Computed values

Crystal & System & Method & Remark & Lowest principal value of the elastic dipole (positive if it expands the crystal) (charge -3, Fermi level at the valence band top) [eV] & Middle principal value of the elastic dipole (positive if it expands the crystal) (charge -3, Fermi level at the valence band top) [eV] & Highest principal value of the elastic dipole (positive if it expands the crystal) (charge -3, Fermi level at the valence band top) [eV] \\
\hline
m-ZrO$_{2}$ & Li$_\text{Zr}$, energetically preferred configuration in each charge state & r2SCAN meta-GGA & not checked against measurements & 1.2 & 1.6 & 14.2 \\